First-principles data

Q: What does HSE06 (partly with r2SCAN force constants) + T-matrix and Boltzmann transport give for Sb on Zn's site in wurtzite ZnO in P63mc (charge +2, 1 unpaired electron, no free-carrier scattering, 1e20 defects/cm³) (remark: the same calculation in r2SCAN missed its lab check on dopants that give free carriers; the defect's scattering is probably a little low; leaves out scattering by the defect's spin or reorientation; the longest shear waves are probably too slow)?
A: The mean phonon-defect scattering rate at 0.5 THz (force-constant perturbation only) is 2.1 ns⁻¹ and the mean phonon-defect scattering rate at 1 THz (force-constant perturbation only) is 40 ns⁻¹.

Task: estimate the PBEsol (partly with r2SCAN force constants) + T-matrix and Boltzmann transport result for S$_{C}$ in 3C-SiC in F$\bar{4}$3m (q = +1, 1 unpaired spin, defect density 1e20 cm⁻³, without phonon-carrier scattering) (remark: the same calculation in r2SCAN missed its lab check on dopants that give free carriers; the defect's scattering is probably a little low; leaves out scattering by the defect's spin or reorientation).
Answer: mean phonon-defect scattering rate at 2 THz (force-constant perturbation only) 0.055 ns⁻¹, mean phonon-defect scattering rate at 3 THz (force-constant perturbation only) 0.32 ns⁻¹, mean phonon-defect scattering rate at 4 THz (force-constant perturbation only) 1.3 ns⁻¹, mean phonon-defect scattering rate at 6 THz (force-constant perturbation only) 16 ns⁻¹, mean phonon-defect scattering rate at 8 THz (force-constant perturbation only) 110 ns⁻¹ and mean phonon-defect scattering rate at 12 THz (force-constant perturbation only) 59 ns⁻¹

Q: What does PBEsol (partly with r2SCAN force constants) + T-matrix and Boltzmann transport give for Fe$_{In}$ in GaInZnO$_4$ in R3m (ordered approximant, q = +2 defect with 3 unpaired e⁻, 1E20 defects/cc, free-carrier scattering not included) (remark: the same calculation in r2SCAN missed its lab check on dopants that give free carriers; the defect's scattering is probably a little low; leaves out scattering by the defect's spin or reorientation; the change in the bonds probably reaches beyond the atoms calculated; the real, disordered material conducts heat much less well)?
A: The mean phonon-defect scattering rate at 0.5 THz (force-constant perturbation only) is 0.057 ns⁻¹.

Task: estimate the PBEsol (partly with r2SCAN force constants) + T-matrix and Boltzmann transport result for K on Ga's site in beta-Ga2O3 in C2/m (octahedral Ga site, charge -2, no free-carrier scattering, 1e20 defects/cm³) (remark: the same calculation in r2SCAN missed its lab check on dopants that give free carriers; the defect's scattering is probably a little low).
Answer: mean phonon-defect scattering rate at 1.5 THz (force-constant perturbation only) 8.3 ns⁻¹, mean phonon-defect scattering rate at 2 THz (force-constant perturbation only) 82 ns⁻¹, mean phonon-defect scattering rate at 3 THz (force-constant perturbation only) 110 ns⁻¹, mean phonon-defect scattering rate at 4 THz (force-constant perturbation only) 110 ns⁻¹ and mean phonon-defect scattering rate at 6 THz (force-constant perturbation only) 96 ns⁻¹

Q: What does HSE06 (partly with r2SCAN force constants) + T-matrix and Boltzmann transport give for Co on Ge's site in diamond-cubic Ge in Fd-3m (neutral, 1 unpaired electron, 1e20 defects/cm³) (remark: the same calculation in r2SCAN missed its lab check; leaves out scattering by the defect's spin or reorientation; from a small supercell, whose images affect the defect strongly)?
A: The mean phonon-defect scattering rate at 0.5 THz (force-constant perturbation only) is 0.18 ns⁻¹, the mean phonon-defect scattering rate at 1 THz (force-constant perturbation only) is 4.1 ns⁻¹, the mean phonon-defect scattering rate at 1.5 THz (force-constant perturbation only) is 65 ns⁻¹, the mean phonon-defect scattering rate at 2 THz (force-constant perturbation only) is 66 ns⁻¹, the mean phonon-defect scattering rate at 3 THz (force-constant perturbation only) is 61 ns⁻¹ and the mean phonon-defect scattering rate at 4 THz (force-constant perturbation only) is 32 ns⁻¹.